DFT results

r2SCAN predicts that Ba4PdGa3 [Pmm2] has a ρ of 5.28 g/cc.